monoclinic hafnia, Zr–Lu defect pair (Zr_Hf–Lu_Hf), charge +1, spin 1, about C1 symmetry, nucleus: Lu with 7 O at 2.13 to 2.43 Å, part of the defect, 2.25 Å from the atom with the most spin | PBEsol on HSE06 geometries (remark: the isotropic part lacks core polarization) | isotropic ¹⁷⁵Lu hyperfine coupling a: -15.5 MHz | anisotropic ¹⁷⁵Lu hyperfine constant b (A∥ = a + 2b): 3.83 MHz